{"formula": "MgScTa", "sg": "I4mm", "case": "on the lattice of MgScZr", "xc": "DFT (r2SCAN)", "near-Fermi-level density of states (DOS, window half-width ≈ 0.2 eV) [states/eV per atom]": 0.847, "mean Fermi velocity ⟨vF⟩ [10⁵ m/s]": 3.194, "free-carrier plasma energy averaged over all directions [eV]": 3.318, "ωp (basal plane) [eV]": 3.905, "free-carrier plasma energy in the c direction [eV]": 1.589, "product of resistivity and electron mean free path, averaged over directions [10⁻¹⁶ Ω m²]": 16.58}
{"formula": "VWCN", "sg": "P3m1", "case": "+0.8% uniaxial strain along [11-20]", "xc": "hybrid DFT (HSE06)", "near-Fermi-level density of states (DOS, window half-width ≈ 0.2 eV) [states/eV per atom]": 0.085}
{"formula": "AgCu8", "sg": "No. 139", "xc": "hybrid DFT (HSE06)", "remark": "doubtful: the k-mesh, or the interpolation on it, may be too coarse", "near-Fermi-level density of states (DOS, window half-width ≈ 0.2 eV) [states/eV per atom]": 0.229}
{"formula": "α-Ti", "case": "(10-10) biaxial strain, ε∥ = +2.4%, ε⊥ = 0", "xc": "hybrid DFT (HSE06)", "near-Fermi-level density of states (DOS, window half-width ≈ 0.2 eV) [states/eV per atom]": 0.607, "mean Fermi velocity ⟨vF⟩ [10⁵ m/s]": 3.977, "E(ε) − E(0) [meV atom⁻¹]": 17.78, "half-trace of the in-plane stress tensor (compression negative) [GPa]": 6.600}
{"formula": "NbMo", "sg": "Cmm2", "xc": "DFT (PBEsol)", "near-Fermi-level density of states (DOS, window half-width ≈ 0.2 eV) [states/eV per atom]": 0.646, "modulus of rigidity (Hill average) [GPa]": 80.58, "Young's modulus (Voigt–Reuss–Hill average) [GPa]": 216.3, "free-carrier plasma energy averaged over all directions [eV]": 7.371, "product of resistivity and electron mean free path, averaged over directions [10⁻¹⁶ Ω m²]": 7.232, "Hill-averaged Poisson ratio": 0.342}
{"formula": "Cu3Te2", "sg": "No. 155", "case": "cell parameters taken from Pd3Te2", "xc": "revTPSS", "near-Fermi-level density of states (DOS, window half-width ≈ 0.2 eV) [states/eV per atom]": 0.761}
{"formula": "La2Rh3Ge", "sg": "No. 166", "case": "(0001) biaxial strain, ε∥ = -4.5%, ε⊥ = 0", "xc": "vdW-DF3-opt2", "near-Fermi-level density of states (DOS, window half-width ≈ 0.2 eV) [states/eV per atom]": 0.533, "E(ε) − E(0) [meV atom⁻¹]": 77.06, "half-trace of the in-plane stress tensor (compression negative) [GPa]": -16.26}
{"formula": "Sc2AgGa3", "sg": "No. 156", "xc": "HISS", "near-Fermi-level density of states (DOS, window half-width ≈ 0.2 eV) [states/eV per atom]": 0.194}
{"formula": "YCu4Si2", "sg": "No. 139", "xc": "WC", "near-Fermi-level density of states (DOS, window half-width ≈ 0.2 eV) [states/eV per atom]": 0.295}
{"formula": "TaIr5", "sg": "No. 12", "xc": "optB86b-vdW", "near-Fermi-level density of states (DOS, window half-width ≈ 0.2 eV) [states/eV per atom]": 0.873}
{"formula": "CsRbHg2Bi2", "sg": "P4mm", "xc": "DFT (r2SCAN)", "near-Fermi-level density of states (DOS, window half-width ≈ 0.2 eV) [states/eV per atom]": 0.359}
{"formula": "Pb2TiNbO6", "sg": "No. 123", "case": "(001) biaxial strain, ε∥ = +2%, ε⊥ = 0", "xc": "HISS", "near-Fermi-level density of states (DOS, window half-width ≈ 0.2 eV) [states/eV per atom]": 0.212, "E(ε) − E(0) [meV atom⁻¹]": 14.63, "half-trace of the in-plane stress tensor (compression negative) [GPa]": 8.878}
{"formula": "Ti2TaS5Se", "sg": "No. 156", "case": "at 1.5 gigapascals", "xc": "r2SCAN+rVV10", "near-Fermi-level density of states (DOS, window half-width ≈ 0.2 eV) [states/eV per atom]": 0.310}
{"formula": "CoGe", "sg": "Pnma", "case": "-1% biaxial strain in the (010) plane", "xc": "r2SCAN+rVV10+SOC", "near-Fermi-level density of states (DOS, window half-width ≈ 0.2 eV) [states/eV per atom]": 0.768, "E(ε) − E(0) [meV atom⁻¹]": 1.570, "half-trace of the in-plane stress tensor (compression negative) [GPa]": -1.875}
{"formula": "ordered GeS0.5Se0.5", "sg": "No. 122", "xc": "DFT (r2SCAN)", "near-Fermi-level density of states (DOS, window half-width ≈ 0.2 eV) [states/eV per atom]": 0.345}
{"formula": "TiPdAl", "sg": "No. 194", "case": "(0001) biaxial strain, ε = +2%", "xc": "WC", "near-Fermi-level density of states (DOS, window half-width ≈ 0.2 eV) [states/eV per atom]": 0.688}